Calculated properties

Task: estimate the PBEsol on HSE06 geometries result for a Rh-on-Mg substitution in rock-salt MgO (charge 0, spin 1/2, about D4h symmetry, nucleus: Rh with 6 O at 2.12 to 2.28 Å, part of the defect and with the most spin) (remark: transition-metal guests' couplings missed their lab check; the orbital term is left out, and may be large).
Answer: ¹⁰³Rh isotropic hyperfine coupling constant A_iso 24.7 MHz and anisotropic ¹⁰³Rh hyperfine constant b (A∥ = a + 2b) -25.1 MHz